We ran PET-OMAD-S (machine-learned potential) on a sheet of SnSSe (+1% biaxial strain in its plane) and found that its E_strain is 1.988 meV/atom and its average in-plane stress σ_2D (+ tensile, − compressive) is 0.774 N/m.
We ran PET-OMAD-S (machine-learned potential) on calcium gallium nitride (CaGaN) in P4/nmm, no. 129 (+1.6% biaxial strain in the (001) plane, other dimensions held) and found that its E_strain is 4.314 meV/atom and its average of the two in-plane principal stresses (tension taken as positive) is 2.660 GPa.
When ruthenium cobalt silicide (RuCoSi2) in P21, no. 4 (-4.5% biaxial strain in the (001) plane, other dimensions held) is calculated with PET-OMat-S (machine-learned potential), the E_strain is 85.34 meV/atom and the average of the two in-plane principal stresses (tension taken as positive) is -28.60 GPa.
When ordered SnS0.6Se1.4 in Cm, no. 8 (+2.4% biaxial strain in the (010) plane) is calculated with PBE+D3(BJ), the E_strain is 6.222 meV/atom and the average of the two in-plane principal stresses (tension taken as positive) is 1.636 GPa.